Relaxed structures from a DFT study of Pt on Si's site at the Frank partial of vacancy type in Si (Fd-3m)

They can include metastable forms and reference structures, such as a clean host or a free molecule. Learned potentials proposed many of the starting structures, and made any amorphous part.

The defect in the dipole's cell (PtSi615, charge -1, net moment 1 μB), relaxed in r2SCAN:
616
Lattice="21.269 -20.057 -2.2998 19.0102 20.057 1.6686 0 0 15.3992" pbc="T T T"
Si 34.039 -6.046 -0.572
Si 34.052 -3.653 -0.587
Si 29.626 -3.154 -0.554
Si 36.288 -2.787 -0.601
Si 31.856 -7.038 -0.545
Si 22.996 -13.378 -0.358
Si 23.028 -11.025 -0.366
Si 29.712 -10.586 -0.446
Si 25.257 -10.149 -0.395
Si 25.293 -7.789 -0.397
Si 20.738 -7.292 -0.362
Si 27.484 -6.782 -0.43
Si 20.735 -4.984 -0.362
Si 27.524 -4.406 -0.414
Si 16.352 -4.166 -0.356
Si 22.932 -4.203 -0.37
Si 18.442 -17.277 -0.32
Si 20.713 -16.521 -0.335
Si 20.741 -14.171 -0.334
Si 16.182 -13.326 -0.293
Si 16.198 -10.963 -0.29
Si 18.48 -10.34 -0.328
Si 18.5 -8.021 -0.339
Si 14.023 -6.882 -0.295
Si 14.045 -4.547 -0.335
Si 22.774 -1.921 -0.324
Si 24.883 -1.1 -0.275
Si 11.761 -9.722 -0.192
Si 11.734 -7.332 -0.163
Si 24.878 1.167 -0.183
Si 7.362 -6.059 -0.083
Si 7.396 -3.639 -0.04
Si 9.666 -2.89 -0.048
Si 0.579 0.394 0.034
Si 2.825 -0.379 0.052
Si 7.318 0.44 0.135
Si 27.156 1.359 0.061
Si 9.555 -0.348 0.243
Si 30.761 0.346 1.153
Si 32.924 -2.868 1.34
Si 13.194 -1.368 1.262
Si 32.991 -0.43 1.25
Si 39.721 -0.378 1.329
Si 37.481 0.396 1.321
Si 30.727 -6.325 1.396
Si 30.751 -3.904 1.367
Si 15.473 -1.138 1.409
Si 30.617 2.893 1.393
Si 32.885 3.647 1.386
Si 32.918 6.066 1.419
Si 26.368 -13.251 1.539
Si 26.396 -10.874 1.526
Si 28.577 -9.874 1.488
Si 28.615 -7.486 1.483
Si 24.123 -7.131 1.534
Si 24.125 -4.803 1.544
Si 26.313 -3.852 1.524
Si 19.611 -1.918 1.541
Si 15.452 1.128 1.495
Si 17.563 1.949 1.549
Si 28.552 7.345 1.492
Si 28.523 9.733 1.522
Si 21.861 -17.286 1.589
Si 24.12 -16.486 1.576
Si 17.315 -14.128 1.625
Si 24.14 -14.123 1.565
Si 19.593 -13.423 1.596
Si 19.621 -11.084 1.593
Si 21.875 -10.312 1.564
Si 15.107 -10.1 1.643
Si 21.897 -7.98 1.559
Si 15.107 -7.755 1.626
Si 17.396 -7.243 1.588
Si 17.42 -4.945 1.573
Si 19.636 -4.224 1.564
Si 12.972 -3.656 1.588
Si 21.751 -1.144 1.591
Si 21.705 1.156 1.639
Si 23.94 4.194 1.637
Si 26.247 4.569 1.617
Si 19.548 5.006 1.649
Si 26.261 6.902 1.6
Si 21.781 8.045 1.637
Si 21.797 10.363 1.643
Si 24.08 10.98 1.605
Si 24.095 13.341 1.622
Si 12.834 -10.655 1.717
Si 26.08 -1.561 1.662
Si 23.844 1.923 1.71
Si 17.353 4.226 1.664
Si 12.775 4.422 1.733
Si 19.544 7.313 1.662
Si 14.991 7.808 1.711
Si 15.021 10.169 1.718
Si 17.25 11.045 1.687
Si 17.28 13.397 1.69
Si 19.536 14.19 1.666
Si 19.566 16.54 1.678
Si 21.841 17.293 1.667
Si 8.417 -7.003 1.827
Si 10.662 -6.374 1.788
Si 10.668 -3.953 1.834
Si 12.8 6.802 1.753
Si 10.562 10.612 1.773
Si 3.98 -3.552 1.916
Si 6.252 -2.805 1.904
Si 10.695 3.147 1.931
Si 6.231 3.665 1.938
Si 6.24 6.061 1.911
Si 8.418 7.064 1.877
Si 6.2 -0.389 2.034
Si 27.697 0.132 2.029
Si 3.962 0.408 1.99
Si 3.995 2.803 1.95
Si 10.582 0.678 2.224
Si 29.714 -0.669 3.007
Si 12.631 -0.116 3.133
Si 36.324 -0.393 3.228
Si 34.089 0.4 3.199
Si 31.864 -7.052 3.318
Si 34.04 -6.045 3.279
Si 34.053 -3.65 3.267
Si 29.591 -3.136 3.268
Si 36.286 -2.787 3.25
Si 34.026 2.815 3.299
Si 36.296 3.565 3.28
Si 29.715 -10.593 3.406
Si 27.478 -6.788 3.416
Si 27.507 -4.41 3.427
Si 16.453 -1.902 3.362
Si 14.257 1.584 3.431
Si 29.614 3.963 3.351
Si 29.619 6.383 3.396
Si 31.863 7.013 3.359
Si 18.43 -17.28 3.533
Si 20.706 -16.525 3.516
Si 20.736 -14.174 3.518
Si 22.993 -13.382 3.493
Si 23.025 -11.03 3.486
Si 18.476 -10.345 3.523
Si 25.254 -10.154 3.455
Si 18.494 -8.026 3.511
Si 25.288 -7.795 3.452
Si 20.733 -7.298 3.488
Si 20.726 -4.991 3.487
Si 14.037 -4.552 3.516
Si 16.341 -4.172 3.497
Si 22.925 -4.212 3.475
Si 22.744 -1.932 3.522
Si 18.592 -1.135 3.455
Si 18.523 1.165 3.495
Si 20.655 1.942 3.537
Si 27.304 3.684 3.55
Si 25.167 7.786 3.521
Si 25.169 10.125 3.523
Si 27.447 10.665 3.464
Si 16.177 -13.33 3.558
Si 16.194 -10.967 3.561
Si 14.018 -6.887 3.557
Si 24.848 -1.108 3.562
Si 13.974 3.866 3.632
Si 20.641 4.247 3.568
Si 16.16 4.816 3.603
Si 22.856 4.973 3.555
Si 16.158 7.145 3.626
Si 22.879 7.269 3.557
Si 18.384 7.995 3.597
Si 18.401 10.329 3.605
Si 20.654 11.102 3.576
Si 13.909 13.265 3.649
Si 20.682 13.44 3.586
Si 16.137 14.138 3.622
Si 22.961 14.14 3.56
Si 16.16 16.501 3.622
Si 18.418 17.302 3.609
Si 11.758 -9.724 3.66
Si 11.73 -7.335 3.688
Si 24.812 1.159 3.664
Si 11.665 7.499 3.691
Si 11.7 9.891 3.692
Si 13.882 10.889 3.651
Si 7.363 -6.06 3.77
Si 7.398 -3.64 3.811
Si 9.668 -2.89 3.803
Si 27.085 1.396 3.849
Si 9.559 6.329 3.801
Si 2.825 -0.38 3.908
Si 0.578 0.394 3.894
Si 7.368 2.878 3.865
Si 9.549 3.896 3.85
Si 7.321 0.44 3.982
Si 9.558 -0.349 4.09
Si 30.71 0.355 5.002
Si 13.193 -1.368 5.12
Si 32.952 -0.424 5.093
Si 30.717 -6.305 5.238
Si 30.727 -3.873 5.206
Si 32.909 -2.86 5.185
Si 39.695 -0.377 5.179
Si 37.44 0.392 5.173
Si 30.602 2.896 5.243
Si 32.873 3.644 5.238
Si 28.577 -9.874 5.335
Si 28.616 -7.486 5.327
Si 15.472 -1.14 5.276
Si 32.912 6.063 5.27
Si 28.547 7.341 5.344
Si 21.861 -17.286 5.437
Si 24.12 -16.486 5.425
Si 24.141 -14.123 5.415
Si 19.585 -13.428 5.447
Si 26.369 -13.251 5.389
Si 19.616 -11.089 5.444
Si 26.396 -10.874 5.375
Si 21.871 -10.316 5.415
Si 21.893 -7.983 5.409
Si 17.392 -7.248 5.439
Si 24.119 -7.134 5.383
Si 17.415 -4.949 5.424
Si 24.117 -4.807 5.391
Si 19.632 -4.228 5.414
Si 26.304 -3.854 5.367
Si 12.971 -3.657 5.441
Si 19.6 -1.922 5.391
Si 21.736 -1.145 5.441
Si 15.451 1.127 5.373
Si 17.562 1.947 5.445
Si 26.248 6.928 5.439
Si 28.521 9.73 5.373
Si 17.305 -14.134 5.478
Si 15.102 -10.107 5.494
Si 15.103 -7.761 5.477
Si 26.043 -1.567 5.489
Si 21.637 1.155 5.472
Si 23.756 1.936 5.527
Si 17.354 4.225 5.517
Si 23.923 4.202 5.477
Si 26.224 4.607 5.45
Si 19.549 5.005 5.5
Si 19.545 7.313 5.517
Si 21.781 8.045 5.491
Si 21.798 10.362 5.494
Si 17.25 11.044 5.538
Si 24.081 10.978 5.463
Si 24.096 13.34 5.476
Si 17.279 13.397 5.543
Si 19.536 14.188 5.519
Si 19.565 16.539 5.532
Si 21.84 17.292 5.519
Si 12.829 -10.663 5.568
Si 10.66 -6.378 5.64
Si 12.774 4.423 5.585
Si 12.799 6.804 5.605
Si 14.991 7.808 5.562
Si 15.021 10.168 5.571
Si 10.566 10.602 5.63
Si 8.416 -7.009 5.679
Si 10.668 -3.956 5.686
Si 8.419 7.06 5.729
Si 3.981 -3.553 5.766
Si 6.253 -2.804 5.753
Si 27.659 0.131 5.78
Si 3.968 0.408 5.839
Si 3.997 2.803 5.8
Si 10.693 3.149 5.783
Si 6.232 3.664 5.788
Si 6.24 6.059 5.761
Si 6.205 -0.389 5.883
Si 10.573 0.68 6.073
Si 29.642 -0.653 6.87
Si 12.615 -0.119 6.986
Si 34.029 -6.035 7.131
Si 34.029 -3.64 7.122
Si 29.572 -3.113 7.118
Si 36.268 -2.786 7.103
Si 36.279 -0.392 7.087
Si 34.022 0.393 7.069
Si 36.281 3.559 7.132
Si 31.843 -7.019 7.176
Si 16.472 -1.901 7.223
Si 34.005 2.807 7.154
Si 29.594 3.951 7.207
Si 29.611 6.372 7.249
Si 31.854 7.004 7.211
Si 22.994 -13.38 7.343
Si 23.026 -11.028 7.335
Si 29.711 -10.584 7.258
Si 25.254 -10.152 7.305
Si 25.289 -7.793 7.3
Si 20.729 -7.301 7.339
Si 27.48 -6.791 7.259
Si 20.724 -4.994 7.337
Si 27.512 -4.418 7.262
Si 22.921 -4.215 7.323
Si 18.618 -1.135 7.324
Si 14.233 1.584 7.289
Si 27.445 10.656 7.318
Si 18.433 -17.279 7.378
Si 20.708 -16.523 7.364
Si 20.738 -14.173 7.366
Si 16.162 -13.342 7.411
Si 16.186 -10.978 7.412
Si 18.469 -10.35 7.374
Si 18.49 -8.031 7.362
Si 14.017 -6.89 7.408
Si 14.04 -4.554 7.368
Si 16.346 -4.171 7.351
Si 22.733 -1.937 7.371
Si 24.83 -1.108 7.398
Si 18.577 1.166 7.379
Si 20.725 1.937 7.442
Si 27.273 3.741 7.373
Si 20.639 4.242 7.42
Si 22.847 4.971 7.403
Si 22.88 7.266 7.411
Si 25.17 7.768 7.387
Si 18.384 7.996 7.449
Si 25.17 10.112 7.381
Si 20.656 11.1 7.428
Si 20.683 13.439 7.437
Si 22.962 14.14 7.411
Si 11.752 -9.736 7.512
Si 11.728 -7.343 7.54
Si 24.702 1.16 7.463
Si 26.939 1.478 7.491
Si 13.975 3.868 7.484
Si 16.163 4.819 7.456
Si 16.158 7.147 7.478
Si 11.665 7.501 7.546
Si 18.402 10.328 7.456
Si 13.88 10.891 7.504
Si 13.904 13.269 7.503
Si 16.133 14.14 7.474
Si 16.153 16.504 7.477
Si 18.412 17.302 7.461
Si 7.362 -6.061 7.619
Si 11.698 9.894 7.552
Si 7.397 -3.64 7.66
Si 9.666 -2.89 7.653
Si 0.577 0.394 7.734
Si 7.368 2.878 7.716
Si 9.549 3.897 7.702
Si 9.559 6.33 7.654
Si 2.825 -0.38 7.75
Si 7.32 0.44 7.834
Si 9.555 -0.349 7.942
Si 30.56 0.331 8.911
Si 32.888 -2.853 9.049
Si 13.187 -1.37 8.968
Si 32.874 -0.422 8.982
Si 39.703 -0.377 9.017
Si 37.454 0.394 9.003
Si 30.697 -6.265 9.105
Si 30.684 -3.811 9.09
Si 15.465 -1.139 9.122
Si 30.559 2.853 9.097
Si 32.842 3.62 9.092
Si 32.893 6.039 9.121
Si 26.369 -13.247 9.239
Si 26.396 -10.869 9.226
Si 28.574 -9.862 9.188
Si 28.608 -7.468 9.184
Si 24.125 -7.125 9.231
Si 24.131 -4.796 9.235
Si 26.318 -3.85 9.197
Si 15.444 1.127 9.219
Si 28.541 7.316 9.204
Si 28.517 9.713 9.227
Si 21.861 -17.285 9.285
Si 24.12 -16.486 9.274
Si 17.312 -14.13 9.324
Si 24.141 -14.122 9.264
Si 19.59 -13.423 9.295
Si 19.622 -11.083 9.293
Si 21.875 -10.309 9.264
Si 15.083 -10.128 9.344
Si 21.901 -7.975 9.258
Si 15.096 -7.775 9.327
Si 17.389 -7.252 9.29
Si 17.423 -4.951 9.277
Si 19.644 -4.223 9.269
Si 12.97 -3.659 9.29
Si 19.64 -1.916 9.26
Si 26.139 -1.55 9.255
Si 21.788 -1.14 9.318
Si 27.69 0.223 9.271
Si 17.554 1.948 9.292
Si 23.925 4.191 9.314
Si 26.227 4.552 9.346
Si 26.251 6.886 9.309
Si 21.784 8.04 9.345
Si 21.799 10.358 9.347
Si 24.081 10.975 9.315
Si 24.096 13.338 9.327
Si 12.803 -10.703 9.417
Si 21.772 1.16 9.379
Si 17.359 4.226 9.369
Si 12.774 4.422 9.435
Si 19.557 5.005 9.356
Si 19.546 7.312 9.368
Si 14.991 7.809 9.412
Si 15.022 10.169 9.419
Si 17.25 11.044 9.387
Si 17.28 13.397 9.391
Si 19.537 14.189 9.367
Si 19.566 16.539 9.379
Si 21.841 17.292 9.367
Si 8.416 -7.009 9.527
Si 10.66 -6.379 9.488
Si 10.666 -3.957 9.535
Si 23.933 1.921 9.476
Si 12.801 6.801 9.455
Si 10.556 10.623 9.483
Si 3.98 -3.552 9.616
Si 6.252 -2.804 9.602
Si 3.996 2.804 9.649
Si 10.693 3.147 9.633
Si 6.231 3.665 9.638
Si 6.24 6.061 9.612
Si 8.417 7.066 9.58
Si 6.201 -0.389 9.732
Si 3.964 0.409 9.686
Si 10.573 0.679 9.923
Si 12.615 -0.119 10.835
Si 36.28 -2.785 10.945
Si 29.55 -0.48 10.945
Si 36.319 -0.392 10.917
Si 34.082 0.398 10.885
Si 31.853 -7.034 11.007
Si 34.035 -6.04 10.975
Si 34.044 -3.647 10.96
Si 29.512 -3.032 11.014
Si 34.018 2.81 10.997
Si 36.289 3.562 10.977
Si 29.712 -10.585 11.105
Si 27.471 -6.766 11.116
Si 27.486 -4.384 11.135
Si 16.464 -1.902 11.065
Si 14.234 1.583 11.138
Si 29.487 3.775 11.078
Si 29.544 6.273 11.105
Si 31.804 6.943 11.061
Si 18.437 -17.278 11.226
Si 20.71 -16.523 11.213
Si 20.74 -14.172 11.215
Si 22.996 -13.379 11.192
Si 23.028 -11.026 11.184
Si 18.486 -10.328 11.221
Si 25.255 -10.147 11.155
Si 18.515 -8.005 11.21
Si 25.288 -7.786 11.152
Si 20.759 -7.261 11.187
Si 20.777 -4.943 11.185
Si 14.039 -4.555 11.215
Si 16.345 -4.172 11.198
Si 22.988 -4.137 11.175
Si 22.926 -1.831 11.216
Si 18.607 -1.136 11.163
Si 18.572 1.164 11.216
Si 25.173 7.762 11.237
Si 25.171 10.108 11.231
Si 27.445 10.657 11.165
Si 16.178 -13.324 11.255
Si 16.202 -10.961 11.259
Si 14.016 -6.891 11.255
Si 25.082 -0.983 11.257
Si 25.278 1.323 11.31
Si 20.719 1.935 11.273
Si 27.127 3.425 11.257
Si 13.974 3.868 11.334
Si 20.657 4.241 11.273
Si 16.162 4.82 11.305
Si 22.874 4.957 11.261
Si 16.158 7.148 11.327
Si 22.884 7.255 11.264
Si 18.384 7.996 11.299
Si 18.402 10.329 11.306
Si 13.879 10.892 11.349
Si 20.656 11.1 11.277
Si 13.905 13.269 11.346
Si 20.683 13.439 11.286
Si 16.134 14.14 11.319
Si 22.961 14.14 11.26
Si 16.154 16.504 11.319
Si 18.413 17.302 11.306
Si 11.752 -9.736 11.357
Si 11.728 -7.344 11.386
Si 11.664 7.501 11.391
Si 11.698 9.893 11.393
Si 7.362 -6.06 11.468
Si 7.396 -3.64 11.509
Si 9.665 -2.891 11.502
Pt 27.671 1.107 11.454
Si 9.558 6.33 11.502
Si 2.823 -0.379 11.6
Si 0.575 0.394 11.581
Si 7.367 2.878 11.565
Si 9.547 3.897 11.551
Si 7.317 0.44 11.682
Si 9.552 -0.349 11.79
Si 13.186 -1.372 12.815
Si 33.057 -0.437 12.826
Si 30.853 0.354 12.799
Si 30.716 -6.292 12.93
Si 30.72 -3.856 12.891
Si 32.921 -2.864 12.889
Si 39.708 -0.376 12.869
Si 37.462 0.394 12.854
Si 32.875 3.641 12.939
Si 28.576 -9.863 13.034
Si 28.612 -7.47 13.027
Si 15.465 -1.14 12.968
Si 30.613 2.855 12.975
Si 32.914 6.056 12.969
Si 28.542 7.319 13.042
Si 21.863 -17.285 13.136
Si 24.121 -16.485 13.124
Si 24.142 -14.121 13.114
Si 19.593 -13.421 13.144
Si 26.369 -13.248 13.088
Si 19.623 -11.081 13.141
Si 26.397 -10.869 13.074
Si 21.876 -10.309 13.113
Si 21.901 -7.975 13.109
Si 17.404 -7.237 13.136
Si 24.124 -7.125 13.085
Si 17.434 -4.938 13.12
Si 24.131 -4.797 13.101
Si 19.655 -4.214 13.109
Si 26.308 -3.843 13.095
Si 12.97 -3.659 13.138
Si 19.66 -1.908 13.078
Si 21.814 -1.138 13.121
Si 15.445 1.126 13.065
Si 17.555 1.948 13.131
Si 26.259 6.864 13.145
Si 28.516 9.714 13.07
Si 17.316 -14.126 13.172
Si 15.109 -10.098 13.191
Si 15.113 -7.752 13.174
Si 21.839 1.16 13.151
Si 24.021 1.913 13.188
Si 17.36 4.226 13.215
Si 23.927 4.188 13.204
Si 26.227 4.522 13.168
Si 19.559 5.006 13.2
Si 19.546 7.312 13.217
Si 21.784 8.039 13.192
Si 21.799 10.357 13.195
Si 17.249 11.046 13.236
Si 24.082 10.976 13.162
Si 24.096 13.338 13.175
Si 17.279 13.398 13.239
Si 19.535 14.19 13.215
Si 19.565 16.54 13.226
Si 21.839 17.294 13.216
Si 12.836 -10.657 13.265
Si 10.659 -6.379 13.336
Si 26.156 -1.546 13.251
Si 12.772 4.424 13.283
Si 12.799 6.803 13.302
Si 14.989 7.811 13.259
Si 15.02 10.171 13.267
Si 10.561 10.614 13.323
Si 8.415 -7.009 13.375
Si 10.666 -3.957 13.384
Si 8.418 7.065 13.428
Si 3.98 -3.55 13.464
Si 6.252 -2.803 13.452
Si 3.964 0.409 13.536
Si 3.996 2.804 13.499
Si 10.692 3.148 13.481
Si 6.231 3.665 13.487
Si 6.24 6.061 13.461
Si 6.202 -0.389 13.583
Si 27.807 0.117 13.639
Si 10.569 0.679 13.77
Si 29.765 -0.714 14.617
Si 12.611 -0.121 14.68
Si 36.357 -0.394 14.789
Si 34.135 0.399 14.766
Si 34.033 2.813 14.846
Si 36.3 3.566 14.828
Si 16.48 -1.897 14.904
Si 29.615 3.959 14.906
Si 29.62 6.377 14.947
Si 31.863 7.01 14.908
Si 18.628 -1.134 14.992
Si 18.61 1.167 15.033
Si 14.226 1.584 14.979
Si 27.445 10.657 15.011
Si 20.767 1.935 15.068
Si 27.31 3.649 15.106
Si 20.646 4.239 15.123
Si 16.162 4.822 15.15
Si 22.852 4.963 15.121
Si 22.886 7.26 15.111
Si 25.177 7.757 15.074
Si 18.382 7.998 15.145
Si 25.172 10.104 15.074
Si 20.655 11.102 15.124
Si 20.682 13.441 15.134
Si 22.96 14.143 15.108
Si 13.974 3.869 15.18
Si 16.156 7.149 15.174
Si 11.664 7.5 15.241
Si 11.699 9.892 15.24
Si 18.401 10.331 15.154
Si 13.88 10.891 15.2
Si 13.907 13.268 15.195
Si 16.135 14.14 15.169
Si 16.157 16.504 15.168
Si 18.416 17.303 15.156
Si 7.367 2.878 15.415
Si 9.548 3.896 15.401
Si 9.559 6.329 15.351
